| compound | symmetry | case | theory | anti-site defect concentration at T = 1000 K (MLIP-trained CE) [%] | ordering energy ΔE<sub>ord</sub> (CE trained on ML potential energies) [meV/atom] |
|---|---|---|---|---|---|
| ordered Ti<sub>2</sub>In<sub>0.5</sub>Al<sub>0.5</sub>N | P-3m1 | pair: Al In | PET-MAD, in a cluster expansion on structures that the potential relaxed and DFT didn't | 50 | -6 |
| ordered ScSe<sub>0.75</sub>S<sub>0.25</sub> | Cmmm | pair: S Se | PET-MAD, in a cluster expansion on structures that the potential relaxed and DFT didn't | 75 | 5 |